Relaxed structures from a DFT study of acetylacetone (enol) adsorbed on AlN(10-10), with one NH2 on each top Al and one H on each top N

They can include metastable forms and reference structures, such as a clean host or a free molecule. Learned potentials proposed many of the starting structures, and made any amorphous part.

A slab (Al48C5H44N60O2), relaxed in r2SCAN+rVV10 with the first 72 atoms held:
159
Lattice="10.556 0 0 -4.6852 8.7729 0 0 0 35" pbc="T T F"
H 1.182 0.505 5
H 3.92 1.971 5
H 6.657 3.428 5
H -1.161 4.895 5
H 1.577 6.352 5
H 4.315 7.818 5
H 2.739 0.37 5.476
H 5.476 1.83 5.475
H 8.215 3.294 5.476
H 0.396 4.754 5.475
H 3.135 6.218 5.476
H 5.872 7.679 5.476
N 1.778 0.233 5.77
N 4.515 1.695 5.77
N 7.253 3.156 5.771
N -0.566 4.62 5.77
N 2.173 6.081 5.771
N 4.91 7.544 5.77
H 8.093 1.277 6.665
H 0.274 2.738 6.665
H 3.012 4.201 6.665
H 5.75 5.662 6.665
H -2.068 7.125 6.665
H 0.67 8.586 6.665
Al 1.391 0.721 7.49
Al 4.128 2.183 7.49
Al 6.866 3.645 7.49
Al -0.952 5.107 7.49
Al 1.786 6.569 7.49
Al 4.524 8.031 7.49
N 8.298 0.921 7.607
N 0.48 2.384 7.607
N 3.218 3.846 7.607
N 5.955 5.308 7.607
N -1.863 6.77 7.607
N 0.875 8.232 7.607
N 3.023 0.95 8.423
N 5.761 2.412 8.423
N -2.057 3.875 8.423
N 0.681 5.337 8.423
N 3.418 6.799 8.423
N -4.4 8.261 8.423
Al 6.633 0.752 8.457
Al 9.371 2.214 8.457
Al 1.553 3.676 8.457
Al 4.29 5.138 8.457
Al 7.028 6.6 8.457
Al -0.79 8.062 8.457
Al 0.003 0.001 10.213
N 6.924 0.212 10.232
Al 2.741 1.463 10.213
N -0.894 1.674 10.232
Al 5.479 2.925 10.213
N 1.843 3.136 10.232
Al -2.339 4.387 10.213
N 4.581 4.598 10.232
Al 0.398 5.849 10.213
N -3.237 6.06 10.232
Al 3.136 7.311 10.213
N -0.499 7.522 10.232
Al 5.278 0.001 11.131
N 1.648 0.213 11.116
Al 8.016 1.463 11.131
N 4.386 1.676 11.116
Al 0.198 2.925 11.131
N 7.124 3.138 11.116
Al 2.936 4.387 11.131
N -0.695 4.6 11.116
Al 5.673 5.849 11.131
N 2.043 6.062 11.116
Al -2.145 7.311 11.131
N 4.781 7.524 11.116
Al 1.369 0.731 12.906
N 8.295 0.944 12.919
Al 4.106 2.193 12.906
N 0.478 2.406 12.919
Al 6.844 3.656 12.905
N 3.215 3.869 12.92
Al -0.973 5.118 12.905
N 5.952 5.331 12.921
Al 1.765 6.581 12.905
N -1.866 6.793 12.92
Al 4.503 8.042 12.906
N 0.872 8.255 12.92
Al 6.65 0.732 13.821
N 3.014 0.942 13.806
Al -1.168 2.193 13.82
N 5.752 2.405 13.803
Al 1.57 3.656 13.823
N -2.065 3.866 13.801
Al 4.306 5.119 13.823
N 0.674 5.329 13.803
Al -3.51 6.581 13.823
N 3.411 6.792 13.806
Al -0.773 8.042 13.824
N -4.408 8.253 13.807
Al 10.544 0.018 15.582
N 6.932 0.22 15.611
Al 2.722 1.481 15.582
N -0.885 1.677 15.608
Al 5.46 2.947 15.577
N 1.851 3.142 15.613
Al 8.2 4.409 15.574
N 4.586 4.606 15.612
Al 0.381 5.869 15.577
N -3.229 6.07 15.613
Al 3.118 7.332 15.581
N -0.49 7.53 15.613
N 1.653 0.187 16.436
N 4.388 1.655 16.43
N 7.126 3.117 16.421
N -0.69 4.572 16.418
N 2.045 6.039 16.429
N 4.783 7.501 16.436
Al 8.036 1.459 16.535
Al 0.215 2.914 16.54
Al 2.954 4.377 16.547
Al 5.696 5.834 16.545
Al 0.612 8.763 16.543
Al -2.121 7.296 16.556
H 1.44 0.548 17.375
H 4.185 2.004 17.374
H 6.918 3.482 17.36
H -0.904 4.947 17.353
H 1.839 6.409 17.367
H 4.586 7.838 17.385
N -1.676 6.788 18.246
N 8.391 0.998 18.272
N 0.595 2.42 18.263
N 3.325 3.891 18.274
N 6.083 5.331 18.256
N 1.026 8.281 18.261
H -0.705 6.903 18.515
H 1.973 8.526 18.539
H 9.361 1.06 18.564
H 1.548 2.605 18.561
H 4.29 4.004 18.571
H 7.035 5.477 18.573
H 7.829 1.388 19.018
H -0.02 2.698 19.016
H 2.743 4.207 19.04
H 5.473 5.556 19.031
H 0.409 8.496 19.034
H -2.234 6.875 19.085
H 2.532 0.548 19.822
H 2.742 7.288 20.318
C 2.127 0.588 20.838
H 9.941 0.832 21.015
H 1.709 1.579 21.003
O -3.174 7.077 21.019
C -3.577 8.272 20.982
H 6.097 6.36 21.142
C 4.671 7.559 21.145
C 5.592 8.579 21.052
H 7.622 0.036 21.212
O 5.061 6.304 21.193
C 3.201 7.754 21.194
H 2.953 0.403 21.527
H 2.794 7.255 22.076

A slab (Al48C5H44N60O2), relaxed in r2SCAN+rVV10 with the first 72 atoms held:
159
Lattice="10.556 0 0 -4.6852 8.7729 0 0 0 35" pbc="T T F"
H 1.182 0.505 5
H 3.92 1.971 5
H 6.657 3.428 5
H -1.161 4.895 5
H 1.577 6.352 5
H 4.315 7.818 5
H 2.739 0.37 5.476
H 5.476 1.83 5.475
H 8.215 3.294 5.476
H 0.396 4.754 5.475
H 3.135 6.218 5.476
H 5.872 7.679 5.476
N 1.778 0.233 5.77
N 4.515 1.695 5.77
N 7.253 3.156 5.771
N -0.566 4.62 5.77
N 2.173 6.081 5.771
N 4.91 7.544 5.77
H 8.093 1.277 6.665
H 0.274 2.738 6.665
H 3.012 4.201 6.665
H 5.75 5.662 6.665
H -2.068 7.125 6.665
H 0.67 8.586 6.665
Al 1.391 0.721 7.49
Al 4.128 2.183 7.49
Al 6.866 3.645 7.49
Al -0.952 5.107 7.49
Al 1.786 6.569 7.49
Al 4.524 8.031 7.49
N 8.298 0.921 7.607
N 0.48 2.384 7.607
N 3.218 3.846 7.607
N 5.955 5.308 7.607
N -1.863 6.77 7.607
N 0.875 8.232 7.607
N 3.023 0.95 8.423
N 5.761 2.412 8.423
N -2.057 3.875 8.423
N 0.681 5.337 8.423
N 3.418 6.799 8.423
N -4.4 8.261 8.423
Al 6.633 0.752 8.457
Al 9.371 2.214 8.457
Al 1.553 3.676 8.457
Al 4.29 5.138 8.457
Al 7.028 6.6 8.457
Al -0.79 8.062 8.457
Al 0.003 0.001 10.213
N 6.924 0.212 10.232
Al 2.741 1.463 10.213
N -0.894 1.674 10.232
Al 5.479 2.925 10.213
N 1.843 3.136 10.232
Al -2.339 4.387 10.213
N 4.581 4.598 10.232
Al 0.398 5.849 10.213
N -3.237 6.06 10.232
Al 3.136 7.311 10.213
N -0.499 7.522 10.232
Al 5.278 0.001 11.131
N 1.648 0.213 11.116
Al 8.016 1.463 11.131
N 4.386 1.676 11.116
Al 0.198 2.925 11.131
N 7.124 3.138 11.116
Al 2.936 4.387 11.131
N -0.695 4.6 11.116
Al 5.673 5.849 11.131
N 2.043 6.062 11.116
Al -2.145 7.311 11.131
N 4.781 7.524 11.116
Al 1.369 0.732 12.905
N 8.295 0.944 12.92
Al 4.107 2.194 12.906
N 0.477 2.407 12.92
Al 6.845 3.656 12.906
N 3.215 3.869 12.92
Al -0.973 5.119 12.906
N 5.952 5.33 12.919
Al 1.764 6.581 12.905
N -1.865 6.793 12.92
Al 4.502 8.042 12.906
N 0.872 8.255 12.92
Al 6.65 0.732 13.823
N 3.015 0.943 13.805
Al -1.168 2.194 13.821
N 5.753 2.405 13.806
Al 1.57 3.657 13.822
N -2.065 3.867 13.803
Al 4.307 5.118 13.823
N 0.673 5.33 13.805
Al -3.511 6.58 13.821
N 3.409 6.791 13.805
Al -0.773 8.043 13.822
N -4.408 8.254 13.804
Al 10.541 0.021 15.578
N 6.931 0.218 15.613
Al 2.724 1.484 15.579
N -0.886 1.681 15.611
Al 5.462 2.946 15.581
N 1.853 3.144 15.612
Al 8.2 4.407 15.578
N 4.588 4.605 15.612
Al 0.379 5.871 15.579
N -3.229 6.066 15.608
Al 3.12 7.332 15.58
N -0.491 7.532 15.612
N 1.65 0.192 16.427
N 4.388 1.655 16.432
N 7.129 3.112 16.428
N -0.691 4.577 16.426
N 2.045 6.041 16.43
N 4.785 7.5 16.427
Al 8.038 1.45 16.544
Al 0.218 2.916 16.54
Al 2.956 4.377 16.545
Al 5.695 5.839 16.544
Al -2.128 7.301 16.542
Al 0.613 8.765 16.546
H 1.446 0.539 17.372
H 4.177 2.015 17.372
H 6.924 3.481 17.367
H -0.902 4.942 17.365
H 1.843 6.389 17.375
H 4.58 7.857 17.37
N 6.1 5.336 18.25
N 8.432 0.944 18.257
N 0.59 2.429 18.265
N 3.34 3.891 18.269
N -1.717 6.809 18.25
N 0.988 8.287 18.276
H 7.07 5.446 18.528
H -0.762 7.011 18.527
H 9.391 1.091 18.555
H 1.545 2.563 18.581
H 4.295 4.065 18.567
H 1.953 8.393 18.57
H 7.829 1.187 19.031
H -0.026 2.72 19.012
H 2.737 4.162 19.034
H -2.309 7.015 19.044
H 0.402 8.596 19.042
H 5.54 5.574 19.058
H 5.938 2.504 19.619
H 0.176 5.699 20.133
H 8.796 2.894 20.631
C 6.078 2.576 20.704
C 8.279 3.809 20.883
H 0.379 4.092 20.868
H 6.604 1.68 21.036
C 6.857 3.822 21.003
C -0.084 5.07 20.99
C -1.562 4.965 21.097
H 5.093 2.629 21.165
O 6.239 4.865 21.33
O -2.173 6.083 21.422
H 7.384 5.824 21.462
H 0.316 5.556 21.882

A slab (Al48C5H44N60O2), relaxed in r2SCAN+rVV10 with the first 72 atoms held:
159
Lattice="10.556 0 0 -4.6852 8.7729 0 0 0 35" pbc="T T F"
H 1.182 0.505 5
H 3.92 1.971 5
H 6.657 3.428 5
H -1.161 4.895 5
H 1.577 6.352 5
H 4.315 7.818 5
H 2.739 0.37 5.476
H 5.476 1.83 5.475
H 8.215 3.294 5.476
H 0.396 4.754 5.475
H 3.135 6.218 5.476
H 5.872 7.679 5.476
N 1.778 0.233 5.77
N 4.515 1.695 5.77
N 7.253 3.156 5.771
N -0.566 4.62 5.77
N 2.173 6.081 5.771
N 4.91 7.544 5.77
H 8.093 1.277 6.665
H 0.274 2.738 6.665
H 3.012 4.201 6.665
H 5.75 5.662 6.665
H -2.068 7.125 6.665
H 0.67 8.586 6.665
Al 1.391 0.721 7.49
Al 4.128 2.183 7.49
Al 6.866 3.645 7.49
Al -0.952 5.107 7.49
Al 1.786 6.569 7.49
Al 4.524 8.031 7.49
N 8.298 0.921 7.607
N 0.48 2.384 7.607
N 3.218 3.846 7.607
N 5.955 5.308 7.607
N -1.863 6.77 7.607
N 0.875 8.232 7.607
N 3.023 0.95 8.423
N 5.761 2.412 8.423
N -2.057 3.875 8.423
N 0.681 5.337 8.423
N 3.418 6.799 8.423
N -4.4 8.261 8.423
Al 6.633 0.752 8.457
Al 9.371 2.214 8.457
Al 1.553 3.676 8.457
Al 4.29 5.138 8.457
Al 7.028 6.6 8.457
Al -0.79 8.062 8.457
Al 0.003 0.001 10.213
N 6.924 0.212 10.232
Al 2.741 1.463 10.213
N -0.894 1.674 10.232
Al 5.479 2.925 10.213
N 1.843 3.136 10.232
Al -2.339 4.387 10.213
N 4.581 4.598 10.232
Al 0.398 5.849 10.213
N -3.237 6.06 10.232
Al 3.136 7.311 10.213
N -0.499 7.522 10.232
Al 5.278 0.001 11.131
N 1.648 0.213 11.116
Al 8.016 1.463 11.131
N 4.386 1.676 11.116
Al 0.198 2.925 11.131
N 7.124 3.138 11.116
Al 2.936 4.387 11.131
N -0.695 4.6 11.116
Al 5.673 5.849 11.131
N 2.043 6.062 11.116
Al -2.145 7.311 11.131
N 4.781 7.524 11.116
Al 1.369 0.731 12.906
N 8.295 0.944 12.919
Al 4.106 2.194 12.905
N 0.478 2.406 12.92
Al 6.844 3.656 12.905
N 3.215 3.869 12.92
Al -0.973 5.118 12.905
N 5.952 5.331 12.921
Al 1.765 6.581 12.906
N -1.866 6.793 12.92
Al 4.502 8.042 12.906
N 0.872 8.255 12.92
Al 6.65 0.732 13.821
N 3.014 0.943 13.806
Al -1.168 2.193 13.82
N 5.752 2.404 13.803
Al 1.57 3.656 13.823
N -2.065 3.866 13.801
Al 4.307 5.119 13.823
N 0.674 5.329 13.802
Al -3.511 6.58 13.824
N 3.411 6.792 13.806
Al -0.774 8.043 13.823
N -4.408 8.253 13.807
Al 10.544 0.017 15.583
N 6.933 0.219 15.611
Al 2.722 1.482 15.581
N -0.885 1.677 15.609
Al 5.46 2.947 15.576
N 1.851 3.143 15.614
Al 8.2 4.409 15.574
N 4.586 4.606 15.612
Al 0.381 5.869 15.577
N -3.229 6.069 15.613
Al 3.119 7.331 15.582
N -0.491 7.531 15.612
N 1.653 0.188 16.435
N 4.388 1.656 16.428
N 7.126 3.115 16.418
N -0.691 4.573 16.418
N 2.045 6.039 16.429
N 4.784 7.5 16.438
Al 8.036 1.458 16.536
Al 0.215 2.913 16.541
Al 2.955 4.378 16.548
Al 5.696 5.833 16.548
Al 0.612 8.764 16.539
Al -2.121 7.297 16.552
H 1.443 0.547 17.376
H 4.186 2.004 17.373
H 6.915 3.483 17.356
H -0.901 4.948 17.354
H 1.838 6.407 17.367
H 4.585 7.838 17.387
N -1.678 6.795 18.246
N 8.393 0.995 18.272
N 0.596 2.421 18.264
N 3.325 3.896 18.276
N 6.1 5.321 18.251
N 1.021 8.284 18.259
H 7.061 5.447 18.548
H -0.713 6.922 18.529
H 1.971 8.52 18.534
H 9.363 1.061 18.562
H 1.549 2.612 18.562
H 4.29 4.004 18.573
H 7.83 1.376 19.022
H -0.021 2.702 19.016
H 2.748 4.218 19.043
H 0.411 8.516 19.031
H 5.512 5.511 19.051
H -2.256 6.867 19.072
H 2.482 0.408 19.962
H 2.664 7.111 20.179
C 1.953 0.498 20.916
H 9.747 0.637 21.01
H 1.5 1.484 20.97
C -3.748 8.194 21.012
C 5.449 8.403 21.043
O 5.002 6.109 21.141
H 6.463 6.364 21.106
O -3.255 6.972 21.054
C 4.563 7.288 21.105
C 3.08 7.493 21.115
H 2.803 8.541 21.215
H 2.692 0.38 21.711
H 2.641 6.91 21.926

A slab (Al48C5H44N60O2), relaxed in r2SCAN+rVV10 with the first 72 atoms held:
159
Lattice="10.556 0 0 -4.6852 8.7729 0 0 0 35" pbc="T T F"
H 1.182 0.505 5
H 3.92 1.971 5
H 6.657 3.428 5
H -1.161 4.895 5
H 1.577 6.352 5
H 4.315 7.818 5
H 2.739 0.37 5.476
H 5.476 1.83 5.475
H 8.215 3.294 5.476
H 0.396 4.754 5.475
H 3.135 6.218 5.476
H 5.872 7.679 5.476
N 1.778 0.233 5.77
N 4.515 1.695 5.77
N 7.253 3.156 5.771
N -0.566 4.62 5.77
N 2.173 6.081 5.771
N 4.91 7.544 5.77
H 8.093 1.277 6.665
H 0.274 2.738 6.665
H 3.012 4.201 6.665
H 5.75 5.662 6.665
H -2.068 7.125 6.665
H 0.67 8.586 6.665
Al 1.391 0.721 7.49
Al 4.128 2.183 7.49
Al 6.866 3.645 7.49
Al -0.952 5.107 7.49
Al 1.786 6.569 7.49
Al 4.524 8.031 7.49
N 8.298 0.921 7.607
N 0.48 2.384 7.607
N 3.218 3.846 7.607
N 5.955 5.308 7.607
N -1.863 6.77 7.607
N 0.875 8.232 7.607
N 3.023 0.95 8.423
N 5.761 2.412 8.423
N -2.057 3.875 8.423
N 0.681 5.337 8.423
N 3.418 6.799 8.423
N -4.4 8.261 8.423
Al 6.633 0.752 8.457
Al 9.371 2.214 8.457
Al 1.553 3.676 8.457
Al 4.29 5.138 8.457
Al 7.028 6.6 8.457
Al -0.79 8.062 8.457
Al 0.003 0.001 10.213
N 6.924 0.212 10.232
Al 2.741 1.463 10.213
N -0.894 1.674 10.232
Al 5.479 2.925 10.213
N 1.843 3.136 10.232
Al -2.339 4.387 10.213
N 4.581 4.598 10.232
Al 0.398 5.849 10.213
N -3.237 6.06 10.232
Al 3.136 7.311 10.213
N -0.499 7.522 10.232
Al 5.278 0.001 11.131
N 1.648 0.213 11.116
Al 8.016 1.463 11.131
N 4.386 1.676 11.116
Al 0.198 2.925 11.131
N 7.124 3.138 11.116
Al 2.936 4.387 11.131
N -0.695 4.6 11.116
Al 5.673 5.849 11.131
N 2.043 6.062 11.116
Al -2.145 7.311 11.131
N 4.781 7.524 11.116
Al 1.369 0.732 12.906
N 8.296 0.945 12.92
Al 4.107 2.194 12.906
N 0.477 2.407 12.919
Al 6.845 3.656 12.906
N 3.215 3.868 12.92
Al -0.973 5.118 12.906
N 5.953 5.331 12.92
Al 1.764 6.58 12.905
N -1.866 6.793 12.92
Al 4.502 8.043 12.905
N 0.872 8.255 12.919
Al 6.65 0.732 13.821
N 3.015 0.943 13.805
Al -1.167 2.194 13.823
N 5.753 2.405 13.804
Al 1.569 3.656 13.822
N -2.065 3.867 13.805
Al 4.308 5.118 13.821
N 0.673 5.33 13.805
Al -3.51 6.58 13.823
N 3.41 6.79 13.803
Al -0.773 8.043 13.823
N -4.407 8.254 13.805
Al 10.541 0.022 15.579
N 6.933 0.218 15.608
Al 2.724 1.483 15.58
N -0.885 1.683 15.612
Al 5.463 2.945 15.579
N 1.851 3.143 15.612
Al 8.2 4.407 15.58
N 4.591 4.605 15.61
Al 0.381 5.87 15.58
N -3.228 6.067 15.613
Al 3.12 7.331 15.577
N -0.492 7.53 15.612
N 1.651 0.191 16.43
N 4.389 1.653 16.428
N 7.127 3.114 16.428
N -0.692 4.579 16.43
N 2.048 6.038 16.429
N 4.784 7.5 16.425
Al 8.036 1.45 16.544
Al 0.218 2.916 16.547
Al 2.958 4.375 16.539
Al 5.694 5.839 16.543
Al -2.125 7.301 16.546
Al 0.616 8.764 16.542
H 1.447 0.548 17.372
H 4.185 2.004 17.372
H 6.923 3.464 17.373
H -0.9 4.939 17.37
H 1.845 6.396 17.371
H 4.565 7.87 17.36
N 8.451 0.946 18.247
N 0.604 2.437 18.271
N 3.341 3.88 18.259
N 6.078 5.353 18.263
N -1.73 6.812 18.267
N 1.005 8.269 18.257
H 9.412 1.118 18.527
H 1.974 8.37 18.542
H 1.564 2.574 18.571
H 4.303 4.012 18.557
H 7.035 5.479 18.576
H -0.776 7.013 18.551
H 0 2.687 19.042
H 2.745 4.182 19.016
H 5.468 5.607 19.028
H -2.332 7.075 19.037
H 0.439 8.543 19.049
H 7.872 1.141 19.052
H 5.613 7.947 19.765
H 0.517 5.519 19.911
H 3.768 5.828 20.664
C 5.401 8.022 20.837
H 1.648 4.563 20.895
C 1.038 5.464 20.873
C 3.226 6.734 20.896
C 3.917 7.975 21.045
C 1.861 6.688 21.053
H -0.069 0.191 21.205
O 7.986 0.257 21.332
H 5.897 7.182 21.327
O 1.18 7.768 21.366
H 1.896 8.509 21.425
H 0.275 5.409 21.65

A slab (Al48C5H44N60O2), relaxed in r2SCAN+rVV10 with the first 72 atoms held:
159
Lattice="10.556 0 0 -4.6852 8.7729 0 0 0 35" pbc="T T F"
H 1.182 0.505 5
H 3.92 1.971 5
H 6.657 3.428 5
H -1.161 4.895 5
H 1.577 6.352 5
H 4.315 7.818 5
H 2.739 0.37 5.476
H 5.476 1.83 5.475
H 8.215 3.294 5.476
H 0.396 4.754 5.475
H 3.135 6.218 5.476
H 5.872 7.679 5.476
N 1.778 0.233 5.77
N 4.515 1.695 5.77
N 7.253 3.156 5.771
N -0.566 4.62 5.77
N 2.173 6.081 5.771
N 4.91 7.544 5.77
H 8.093 1.277 6.665
H 0.274 2.738 6.665
H 3.012 4.201 6.665
H 5.75 5.662 6.665
H -2.068 7.125 6.665
H 0.67 8.586 6.665
Al 1.391 0.721 7.49
Al 4.128 2.183 7.49
Al 6.866 3.645 7.49
Al -0.952 5.107 7.49
Al 1.786 6.569 7.49
Al 4.524 8.031 7.49
N 8.298 0.921 7.607
N 0.48 2.384 7.607
N 3.218 3.846 7.607
N 5.955 5.308 7.607
N -1.863 6.77 7.607
N 0.875 8.232 7.607
N 3.023 0.95 8.423
N 5.761 2.412 8.423
N -2.057 3.875 8.423
N 0.681 5.337 8.423
N 3.418 6.799 8.423
N -4.4 8.261 8.423
Al 6.633 0.752 8.457
Al 9.371 2.214 8.457
Al 1.553 3.676 8.457
Al 4.29 5.138 8.457
Al 7.028 6.6 8.457
Al -0.79 8.062 8.457
Al 0.003 0.001 10.213
N 6.924 0.212 10.232
Al 2.741 1.463 10.213
N -0.894 1.674 10.232
Al 5.479 2.925 10.213
N 1.843 3.136 10.232
Al -2.339 4.387 10.213
N 4.581 4.598 10.232
Al 0.398 5.849 10.213
N -3.237 6.06 10.232
Al 3.136 7.311 10.213
N -0.499 7.522 10.232
Al 5.278 0.001 11.131
N 1.648 0.213 11.116
Al 8.016 1.463 11.131
N 4.386 1.676 11.116
Al 0.198 2.925 11.131
N 7.124 3.138 11.116
Al 2.936 4.387 11.131
N -0.695 4.6 11.116
Al 5.673 5.849 11.131
N 2.043 6.062 11.116
Al -2.145 7.311 11.131
N 4.781 7.524 11.116
Al 1.366 0.729 12.906
N 8.294 0.944 12.92
Al 4.109 2.193 12.902
N 0.474 2.405 12.92
Al 6.85 3.658 12.907
N 3.213 3.869 12.918
Al -0.972 5.119 12.907
N 5.953 5.331 12.919
Al 1.765 6.579 12.909
N -1.867 6.791 12.919
Al 4.501 8.042 12.906
N 0.872 8.253 12.922
Al 6.655 0.727 13.82
N 3.02 0.938 13.792
Al -1.172 2.195 13.826
N 5.758 2.399 13.796
Al 1.565 3.659 13.818
N -2.06 3.872 13.811
Al 4.305 5.123 13.816
N 0.671 5.332 13.811
Al -3.512 6.583 13.825
N 3.408 6.796 13.811
Al -0.776 8.034 13.817
N 6.141 8.253 13.807
Al 10.534 0.023 15.587
N 6.926 0.209 15.627
Al 2.714 1.487 15.559
N 9.644 1.676 15.616
Al 5.467 2.955 15.562
N 1.841 3.141 15.601
Al -2.345 4.42 15.591
N 4.591 4.604 15.595
Al 0.397 5.852 15.601
N -3.219 6.074 15.613
Al 3.126 7.318 15.599
N -0.49 7.512 15.617
N 1.651 0.198 16.391
N 4.389 1.661 16.404
N 7.124 3.136 16.411
N 2.06 6.029 16.432
N 4.789 7.502 16.44
Al 5.268 0.005 16.471
Al 0.217 2.885 16.546
Al 2.962 4.358 16.53
N -0.681 4.568 16.452
Al 5.698 5.827 16.533
Al 8.009 1.474 16.55
Al -2.137 7.325 16.553
H 1.441 0.615 17.315
H 4.139 2.029 17.335
H 6.889 3.501 17.346
H -0.767 4.862 17.431
H 1.957 6.237 17.436
H 4.601 7.708 17.428
N 0.564 2.25 18.213
N 3.334 3.767 18.222
N 6.067 5.292 18.245
N -1.852 7.104 18.328
N 8.021 1.181 18.354
N 0.811 8.518 18.361
H 4.299 3.904 18.506
H 6.29 0.351 18.648
H 6.967 5.621 18.585
H 1.363 2.567 18.744
H 1.019 7.55 18.659
H 8.367 0.341 18.807
H -0.167 1.917 18.824
H -1.13 6.551 18.774
H -0.052 8.767 18.84
H 8.142 1.97 18.975
H 2.777 4.14 18.983
H 5.38 5.51 18.956
O 0.713 5.796 19.034
O 3.296 7.086 19.04
H -2.498 7.455 19.021
C 1.051 5.528 20.225
C 3.266 6.717 20.241
H -0.125 3.776 20.468
H 5.354 7.094 20.574
C 2.242 5.947 20.842
C 0.076 4.696 21.023
H -0.874 5.233 21.099
C 4.414 7.162 21.126
H 4.267 8.216 21.38
H 2.381 5.67 21.879
H 0.431 4.453 22.023
H 4.487 6.596 22.054

A slab (Al48C5H44N60O2), relaxed in r2SCAN+rVV10 with the first 72 atoms held:
159
Lattice="10.556 0 0 -4.6852 8.7729 0 0 0 35" pbc="T T F"
H 1.182 0.505 5
H 3.92 1.971 5
H 6.657 3.428 5
H -1.161 4.895 5
H 1.577 6.352 5
H 4.315 7.818 5
H 2.739 0.37 5.476
H 5.476 1.83 5.475
H 8.215 3.294 5.476
H 0.396 4.754 5.475
H 3.135 6.218 5.476
H 5.872 7.679 5.476
N 1.778 0.233 5.77
N 4.515 1.695 5.77
N 7.253 3.156 5.771
N -0.566 4.62 5.77
N 2.173 6.081 5.771
N 4.91 7.544 5.77
H 8.093 1.277 6.665
H 0.274 2.738 6.665
H 3.012 4.201 6.665
H 5.75 5.662 6.665
H -2.068 7.125 6.665
H 0.67 8.586 6.665
Al 1.391 0.721 7.49
Al 4.128 2.183 7.49
Al 6.866 3.645 7.49
Al -0.952 5.107 7.49
Al 1.786 6.569 7.49
Al 4.524 8.031 7.49
N 8.298 0.921 7.607
N 0.48 2.384 7.607
N 3.218 3.846 7.607
N 5.955 5.308 7.607
N -1.863 6.77 7.607
N 0.875 8.232 7.607
N 3.023 0.95 8.423
N 5.761 2.412 8.423
N -2.057 3.875 8.423
N 0.681 5.337 8.423
N 3.418 6.799 8.423
N -4.4 8.261 8.423
Al 6.633 0.752 8.457
Al 9.371 2.214 8.457
Al 1.553 3.676 8.457
Al 4.29 5.138 8.457
Al 7.028 6.6 8.457
Al -0.79 8.062 8.457
Al 0.003 0.001 10.213
N 6.924 0.212 10.232
Al 2.741 1.463 10.213
N -0.894 1.674 10.232
Al 5.479 2.925 10.213
N 1.843 3.136 10.232
Al -2.339 4.387 10.213
N 4.581 4.598 10.232
Al 0.398 5.849 10.213
N -3.237 6.06 10.232
Al 3.136 7.311 10.213
N -0.499 7.522 10.232
Al 5.278 0.001 11.131
N 1.648 0.213 11.116
Al 8.016 1.463 11.131
N 4.386 1.676 11.116
Al 0.198 2.925 11.131
N 7.124 3.138 11.116
Al 2.936 4.387 11.131
N -0.695 4.6 11.116
Al 5.673 5.849 11.131
N 2.043 6.062 11.116
Al -2.145 7.311 11.131
N 4.781 7.524 11.116
Al 1.374 0.734 12.907
N 8.294 0.944 12.918
Al 4.109 2.195 12.908
N 0.478 2.407 12.919
Al 6.846 3.655 12.909
N 3.213 3.867 12.918
Al -0.974 5.118 12.906
N 5.953 5.329 12.923
Al 1.761 6.578 12.906
N -1.866 6.793 12.92
Al 4.504 8.042 12.902
N 0.869 8.254 12.921
Al 6.645 0.735 13.819
N 3.02 0.948 13.811
Al -1.17 2.198 13.816
N 5.752 2.408 13.811
Al 1.569 3.659 13.825
N -2.067 3.872 13.811
Al 4.305 5.11 13.818
N 0.666 5.329 13.806
Al -3.506 6.576 13.82
N 3.415 6.787 13.793
Al -0.777 8.044 13.825
N -4.402 8.248 13.797
Al -0.009 0.031 15.563
N 6.922 0.217 15.601
Al 2.736 1.495 15.591
N -0.884 1.68 15.595
Al 5.477 2.929 15.601
N 1.862 3.15 15.612
Al 8.206 4.394 15.598
N 4.591 4.588 15.617
Al 0.373 5.873 15.586
N -3.235 6.058 15.627
Al 3.11 7.336 15.56
N -0.517 7.525 15.616
N 1.649 0.213 16.414
N 7.141 3.106 16.432
N -0.686 4.579 16.439
N 2.046 6.047 16.391
N 4.784 7.51 16.406
Al 8.043 1.435 16.53
N 4.4 1.645 16.452
Al 0.224 2.904 16.531
Al 5.663 5.854 16.472
Al 0.613 8.735 16.546
Al 2.943 4.401 16.554
Al -2.151 7.322 16.551
H 1.413 0.574 17.35
H 1.836 6.463 17.316
H 4.535 7.882 17.336
H 4.315 1.939 17.431
H 7.034 3.311 17.436
H -0.871 4.785 17.427
N 8.416 0.847 18.224
N 0.586 2.377 18.246
N 0.956 8.1 18.213
N 3.232 4.184 18.328
N 5.895 5.591 18.361
N -2.136 7.023 18.353
H 9.377 1.008 18.512
H 1.494 2.693 18.577
H 6.692 6.194 18.647
H 6.099 4.621 18.659
H 1.751 8.419 18.749
H 3.955 3.627 18.77
H 5.035 5.843 18.842
H -1.795 6.182 18.808
H 0.22 7.774 18.822
H -0.094 2.651 18.945
H 7.845 1.208 18.981
O 5.786 2.875 19.028
H 2.576 4.513 19.021
H -2.028 7.809 18.981
O -2.17 4.143 19.063
C 6.108 2.612 20.226
C 8.347 3.756 20.256
H 4.909 0.873 20.465
H -0.45 4.901 20.722
C 7.294 3.021 20.854
C 5.113 1.794 21.016
H 4.169 2.342 21.078
C -1.012 4.065 21.139
H -0.348 3.195 21.172
H 7.422 2.742 21.892
H 5.453 1.554 22.022
H -1.305 4.286 22.165
